Computed values

[PBEsol] Hf₂IrAl₅ (space group C2/m): formation enthalpy = -0.35 eV/atom
[BEEF-vdW] Sc₂Co₃Sn₂ (space group R3m) (remark: doubtful: it includes the strain energy of another functional's geometry): formation enthalpy = -0.40 eV/atom
[r2SCAN+D3(BJ)] C₁₈H₁₆Cl₂N₄O₂S₂ (space group P-1): formation enthalpy = -0.20 eV/atom
[HSE06] Sr2Ag2CuO2Se2 (space group I4/mmm) (remark: doubtful: it includes the strain energy of another functional's geometry): formation enthalpy = -1.33 eV/atom
[BEEF-vdW] Hf₂MoPt (space group P4/mmm): formation enthalpy = -0.63 eV/atom
[WC] NbMnSb (space group P4/nmm) (remark: doubtful: it includes the strain energy of another functional's geometry): formation enthalpy = -0.03 eV/atom
[r2SCAN] Hf₂Ni₂GaBi (space group P-4m2): formation enthalpy = -0.51 eV/atom
[r2SCAN+rVV10] germanium carbide (GeC) (space group Imm2): formation enthalpy = 1.25 eV/atom
[PBEsol] HfFeCu₄ (space group F-43m): formation enthalpy = 0.00 eV/atom
[PET-OMat-S (machine-learned potential)] In₂Al₄N₃As₃ (space group P3m1): formation enthalpy = -0.28 eV/atom
[WC] tantalum dioxide (TaO₂) (space group P2₁/c) (remark: doubtful: it includes the strain energy of another functional's geometry): formation enthalpy = -2.66 eV/atom
[AM05] Ir₂CoNiAl₄ (space group P4mm) (remark: doubtful: it includes the strain energy of another functional's geometry): formation enthalpy = -0.79 eV/atom
[LAK] VRuFeIn (space group F-43m) (remark: doubtful: a missing or small moment may come from starting with too little spin, or none): formation enthalpy = 0.14 eV/atom
[HSE06] cadmium germanium arsenide (CdGeAs₂) (space group Ama2) (remark: doubtful: it includes the strain energy of another functional's geometry): formation enthalpy = -0.08 eV/atom; vs experiment: CdGeAs2 (I-42d): formation enthalpy -64.8 kJ/mol, or -0.168 eV/atom
[MACE-MPA-0 (machine-learned potential)] Sc2NAs (space group R-3m): formation enthalpy = -1.47 eV/atom
[r2SCAN] Y₅AuIn₄ (space group P4/mmm): formation enthalpy = -0.69 eV/atom
[PBEsol] UPdAs₂ (space group P4/nmm): formation enthalpy = -0.63 eV/atom
[PBEsol] PbS2 (space group I4/mcm): formation enthalpy = -0.35 eV/atom
[vdW-DF2] Mo₃Co₄Ni₅ (space group P4/mmm) (remark: doubtful: it includes the strain energy of another functional's geometry): formation enthalpy = 0.15 eV/atom
[PBEsol] Ga₂In₄P₅As (space group P3m1): formation enthalpy = -0.22 eV/atom
[vdW-DF-C09] NiPtSi₂ (space group Pmc2₁): formation enthalpy = -0.60 eV/atom
[HSE06] NbZn₂Co (space group P4/mmm): formation enthalpy = 0.21 eV/atom
[mBEEF] YAlTa2O8 (space group I-4) (remark: doubtful: it includes the strain energy of another functional's geometry): formation enthalpy = -3.22 eV/atom
[MACE-MPA-0 (machine-learned potential)] BaSrTaNbO₆ (space group F-43m): formation enthalpy = -2.96 eV/atom
[PBEsol] Sr₈CuN₄ (space group R-3m): formation enthalpy = -0.53 eV/atom
[HSE06] Co4Au5In (space group P4/mmm) (remark: doubtful: it relaxed to a cell whose proportions differ from the given one's by over 8%): formation enthalpy = -0.08 eV/atom
[HSE06] BaSrGa2F10 (space group C2): formation enthalpy = -3.35 eV/atom
[LDA] C₆H₄ClNO (space group P2₁) (remark: doubtful: it includes the strain energy of another functional's geometry): formation enthalpy = -0.03 eV/atom
[HSE06] Rb₂Pb₃Te₅ (space group C2/m): formation enthalpy = -0.58 eV/atom
[TM] Ti3TaAl2N2 (space group P-3m1), P-3m1 order with 0% unlike pairs (remark: doubtful: it includes the strain energy of another functional's geometry): formation enthalpy = -1.11 eV/atom
[PET-OMat-S (machine-learned potential)] Ti₂NbWC₃ (space group Cm): formation enthalpy = -0.64 eV/atom
[SevenNet-l3i5 (machine-learned potential)] Ga5Al3As8 (space group R3m), R3m order with 38% unlike pairs: formation enthalpy = -0.41 eV/atom